{"formula": "an O vacancy with added 2 H near the interface of orthorhombic Hf0.5Zr0.5O2(100) on amorphous SiO2", "case": "5.7 Å into the amorphous SiO2 from interface 1", "xc": "HISS", "remark": "one site in one model; one charge is only metastable; the passivant doesn't stay bonded at the defect; includes a wider rearrangement of the stack; the same calculation in HSE06 missed its lab check", "ε(+3/+2) above the valence band of orthorhombic-phase Hf₀.₅Zr₀.₅O₂ [eV]": -0.09}
{"formula": "V_O–N pair near the orthorhombic Hf₀.₅Zr₀.₅O₂(100)/amorphous Al₂O₃ heterointerface", "case": "0.7 Å into the amorphous Al2O3 from interface 1", "xc": "hybrid DFT (HSE06)", "remark": "one site in one model; the passivant doesn't stay bonded at the defect; this method missed its lab check", "ε(+5/+4) above the valence band of orthorhombic-phase Hf₀.₅Zr₀.₅O₂ [eV]": 1.49, "ε(+5/+3) above the valence band of orthorhombic-phase Hf₀.₅Zr₀.₅O₂ [eV]": 1.54}